CoZnGeO4 (P4_122, No. 91) was studied in r2SCAN+U, where its mean Bader basin volume (Zn) equals 10.7 Å³, its mean Bader basin volume (Co) equals 8.9 Å³, its mean Bader basin volume (Ge) equals 6.1 Å³ and its mean Bader basin volume (O) equals 11.7 Å³.
Within r2SCAN, Ag5Mg (Cmmm, No. 65) is found to have a mean Bader basin volume (Mg) of 6.2 Å³ and a mean Bader basin volume (Ag) of 19.6 Å³.
Pd2IrSe6 (C2/m) was studied in r2SCAN+rVV10, where its mean Bader basin volume (Pd) equals 15.7 Å³, its mean Bader basin volume (Ir) equals 17.3 Å³ and its mean Bader basin volume (Se) equals 21.8 Å³.
Ni2CuTe4 (Fd-3m, No. 227) was studied in r2SCAN, where its mean Bader basin volume (Cu) equals 17.0 Å³, its mean Bader basin volume (Ni) equals 12.4 Å³ and its mean Bader basin volume (Te) equals 29.0 Å³.
Within r2SCAN, Ni6Mg6Ca (Immm, No. 71) is found to have a mean Bader basin volume (Ca) of 13.8 Å³, a mean Bader basin volume (Mg) of 7.0 Å³ and a mean Bader basin volume (Ni) of 24.0 Å³.
Within r2SCAN+U+rVV10, Mn2H2I7 (P1, No. 1) is found to have a mean Bader basin volume (Mn) of 13.3 Å³, a mean Bader basin volume (H) of 7.0 Å³ and a mean Bader basin volume (I) of 44.9 Å³.
Within r2SCAN, Rh5LaSb2 (Immm, No. 71) is found to have a mean Bader basin volume (La) of 21.4 Å³, a mean Bader basin volume (Rh) of 18.2 Å³ and a mean Bader basin volume (Sb) of 18.4 Å³.
Within r2SCAN, Rh3Se4 (C2/m) is found to have a mean Bader basin volume (Rh) of 15.5 Å³ and a mean Bader basin volume (Se) of 20.9 Å³.